First-principles data

PBEsol+DMFT predicts that tetragonal As₂Co₂Zr [I4/mmm] (on the lattice of ZrCo2P2) has a largest screened d-shell local moment in the paramagnetic phase of 0.268 Bohr magnetons, a maximum instantaneous local moment of a d shell of 1.315 Bohr magnetons and a QP mass enhancement of 1.462.

MACE-MPA-0 (machine-learned potential) predicts that rhombohedral CrCu₃Se₃Te [R3m] has a G_Hill of 14.87 GPa, an E_VRH of 37.12 GPa, an ω_max(Γ) of the simulation cell of 292.0 cm-1, a mixing enthalpy with respect to P4̄3m CrCu₃Se₄ and P4̄3m CrCu₃Te₄ of -4.667 meV atom⁻¹, a Poisson's ratio (Voigt–Reuss–Hill average) of 0.248 and a polycrystalline longitudinal elastic wave velocity vl of 2.912 km/s.